First-principles data

[LAK ΔSCF on r2SCAN geometries] InGaZnO4 (amorphous, quench rate = 270 K/ps), Ga atom (neighbours O at 1.85, 1.87 and 1.93 Å; H at 1.57 Å; nearest metal Zn at 3.00 Å; 1.57 Å from the defect) at an O vacancy holding one H (charge -1; as H on metal; the missing O was bonded to 2 In, 1 Ga and 1 Zn; nearest metals In at 1.9 Å, Ga at 1.9 Å, Zn at 2.0 Å, In at 2.7 Å and Ga at 3.6 Å) (remark: not checked against measurements; a learned potential made the glass; it may ionize in a larger cell; metals trap two of the electrons, and in HSE06 such forms are almost never as stable as charge +1; without the cell's charged background, about 0.2 eV higher per unit of positive charge): Ga 2p XPS binding energy shift vs. the mean over Ga atoms in the defect-free film = 0.06 eV